At the an optimally tuned hybrid (PBE-based, with a spin-orbit correction) level, Cs2HgSnTe4 (Fddd) shows a theoretical E<sub>g</sub>,dir − E<sub>g</sub>,fund (OT hybrid functional) of 0.00 eV.